Calculated properties

compound & space group & case & functional & remark & result \\
\hline
RbCuFCl2 & I4/mcm & (100) surface, 7.3 Å film & DFT (PBEsol) & doubtful: the k-mesh, or the interpolation on it, may be too coarse & DOS within ~0.2 eV of E$_{F}$ 0.198 states/eV per atom \\
LiBa2RuO6 & Fm-3m & - & DFT (PBEsol) & - & DOS within ~0.2 eV of E$_{F}$ 0.513 states/eV per atom; spin polarization near the Fermi level 12.58 %; maximum spin magnetic moment on a single atom 0.122 μ_B \\
tetragonal La$_{3}$PtTe$_{2}$ & I4/mmm & (100) face, 8.9 Å film & hybrid DFT (HSE06) & - & DOS within ~0.2 eV of E$_{F}$ 0.588 states/eV per atom \\
tetragonal NiCu$_{2}$Si & I-4m2 & (100) face, 7.2 Å film & DFT (r2SCAN) & - & DOS within ~0.2 eV of E$_{F}$ 0.414 states/eV per atom \\
V3Mo3Si2 & R32 & - & r2SCAN+D3(BJ) & - & DOS within ~0.2 eV of E$_{F}$ 0.385 states/eV per atom \\
trigonal Fe$_{2}$Co$_{2}$PtNi & P-3m1 & (10-10) face, 10.5 Å film & hybrid DFT (HSE06) & - & DOS within ~0.2 eV of E$_{F}$ 0.154 states/eV per atom; spin polarization near the Fermi level 36.00 %; maximum spin magnetic moment on a single atom 3.400 μ_B \\
tetragonal Cr$_{3}$Al$_{4}$ & I4/mmm & (100) face, 6.0 Å film & DFT (r2SCAN) & doubtful: the cells may be in different spin or electronic states, so their differences needn't come from the stated change & DOS within ~0.2 eV of E$_{F}$ 0.640 states/eV per atom; spin polarization near the Fermi level -0.70 % \\
MoNi2Zn & - & (110) film, about 7 Å thick & hybrid DFT (HSE06) & - & DOS within ~0.2 eV of E$_{F}$ 0.421 states/eV per atom \\
orthorhombic PtNi$_{2}$ & Cmcm & (010) face, 11.0 Å film & r2SCAN+rVV10 & - & DOS within ~0.2 eV of E$_{F}$ 1.022 states/eV per atom; maximum spin magnetic moment on a single atom 0.960 μ_B \\
tetragonal Hf$_{4}$MoPd$_{3}$ & P4/mmm & - & DFT (r2SCAN) & - & DOS within ~0.2 eV of E$_{F}$ 0.827 states/eV per atom \\
trigonal Sc$_{3}$Ru$_{2}$Ir & P-3m1 & (10-10) face, 3.9 Å film & HSEsol & - & DOS within ~0.2 eV of E$_{F}$ 0.420 states/eV per atom \\
monoclinic TiSbSe$_{4}$ & C2/m & - & HSE06+D3(BJ) & - & DOS within ~0.2 eV of E$_{F}$ 0.272 states/eV per atom \\
MnB & Cmcm & (001) surface, 4.4 Å film & DFT (r2SCAN) & - & DOS within ~0.2 eV of E$_{F}$ 0.477 states/eV per atom; spin polarization near the Fermi level -20.36 %; maximum spin magnetic moment on a single atom 3.113 μ_B \\
orthorhombic LaPdGa$_{2}$Si & Imm2 & - & DFT (PBEsol) & - & DOS within ~0.2 eV of E$_{F}$ 0.253 states/eV per atom \\
BaSn3 & P63/mmc & (0001) surface, 5.4 Å film & DFT (r2SCAN) & doubtful & DOS within ~0.2 eV of E$_{F}$ 0.655 states/eV per atom \\
SrHfPt & P4/nmm & - & DFT (r2SCAN) & - & DOS within ~0.2 eV of E$_{F}$ 0.834 states/eV per atom \\
orthorhombic ZrAsS & Immm & - & MS0 & - & DOS within ~0.2 eV of E$_{F}$ 0.179 states/eV per atom \\
YGeBi & Cmcm & (001) surface, 12.4 Å film & vdW-DF3-opt2 & - & DOS within ~0.2 eV of E$_{F}$ 0.517 states/eV per atom \\
tetragonal V$_{4}$Fe$_{5}$Ga & P4/mmm & (110) face, 4.0 Å film & DFT (r2SCAN) & doubtful & DOS within ~0.2 eV of E$_{F}$ 0.659 states/eV per atom; spin polarization near the Fermi level -12.69 %; maximum spin magnetic moment on a single atom 2.282 μ_B \\
tetragonal Ir$_{3}$Ni & P4/mmm & (110) face, 7.6 Å film & vdW-DF-cx & - & DOS within ~0.2 eV of E$_{F}$ 1.594 states/eV per atom \\
tetragonal LaAg$_{2}$Al$_{2}$ & I4/mmm & (100) face, 9.0 Å film & HSE12s & - & DOS within ~0.2 eV of E$_{F}$ 0.606 states/eV per atom \\
ScPt2Zn2Ga2 & R-3m & (0001) surface, 6.9 Å film & DFT (r2SCAN) & - & DOS within ~0.2 eV of E$_{F}$ 0.490 states/eV per atom \\
tetragonal Hf$_{2}$Ta$_{2}$NbC$_{5}$ & I4/mmm & - & DFT (r2SCAN) & - & DOS within ~0.2 eV of E$_{F}$ 0.285 states/eV per atom \\
cubic MgLaAgIn & F-43m & - & hybrid DFT (HSE06) & - & DOS within ~0.2 eV of E$_{F}$ 0.362 states/eV per atom; mean Fermi velocity ⟨v$_{F}$⟩ 7.522 10⁵ m/s \\
CuSe$_{2}$ & - & film, in (10-10) orientation,, about 10 Å thick, with S for the outermost Se & DFT (LDA) & - & DOS within ~0.2 eV of E$_{F}$ 0.508 states/eV per atom \\
CaZr4Zn5 & P4/mmm & (110) surface, 9.5 Å film & DFT (r2SCAN) & - & DOS within ~0.2 eV of E$_{F}$ 0.754 states/eV per atom \\
LaPtGa2 & - & (001) film, about 9 Å thick (on the ordered crystal's own axes), with Sn for the outermost Ga & optB88-vdW & - & DOS within ~0.2 eV of E$_{F}$ 0.737 states/eV per atom \\
Zr3Rh2NiGa3 & P-62m & - & DFT (r2SCAN) & - & DOS within ~0.2 eV of E$_{F}$ 0.510 states/eV per atom \\
cubic CrMnIrSi & F-43m & (110) face, 8.2 Å film & DFT (r2SCAN) & doubtful & DOS within ~0.2 eV of E$_{F}$ 0.472 states/eV per atom; spin polarization near the Fermi level 76.61 %; maximum spin magnetic moment on a single atom 3.834 μ_B \\
tetragonal Ba$_{2}$SrMg & P4mm & (110) face, 9.0 Å film & DFT (LDA) & - & DOS within ~0.2 eV of E$_{F}$ 1.121 states/eV per atom \\
tetragonal LaTiPt$_{2}$Zn & I-4m2 & - & vdW-DF3-opt2 & - & DOS within ~0.2 eV of E$_{F}$ 1.094 states/eV per atom \\
monoclinic Mg$_{2}$Pd$_{2}$In$_{3}$ & C2/m & (100) face, 13.7 Å film & vdW-DF-cx & doubtful & DOS within ~0.2 eV of E$_{F}$ 0.481 states/eV per atom \\